DFT results

1. Cu2Te2O5Br2 (P-4): DFT-r2SCAN incompressibility 32 GPa
2. Mg4Pt2AlGe (P-6m2): DFT-r2SCAN incompressibility 99 GPa
3. La2ZnSi3 (P-6m2): DFT-r2SCAN incompressibility 82 GPa
4. AgAu2Sn4 (R-3m): DFT-r2SCAN incompressibility 75 GPa
5. RhAu2Zn3 (P4/mmm): DFT-r2SCAN incompressibility 149 GPa
6. LaPd2Ga5 (Immm): DFT-r2SCAN incompressibility 97 GPa
7. BiCr3(BO3)4 (R32): r²SCAN+U incompressibility 189 GPa
8. BaRhAl9 (P6_3/mmc): DFT-r2SCAN incompressibility 76 GPa